Computed values

tetragonal Ga2MgSc3 (space group P4/mmm, #123), in the unit cell of Sc3ZnGa2
functional: DFT-r2SCAN
average DOS within approximately ±0.2 eV of the Fermi level: 0.541 states/eV per atom

tetragonal Co2Sb2VW (space group P-4m2, #115)
functional: optB86b-vdW
average DOS within approximately ±0.2 eV of the Fermi level: 1.040 states/eV per atom
spin polarization around the Fermi energy: 82.38 %
largest local spin magnetic moment μ_spin: 1.992 Bohr magnetons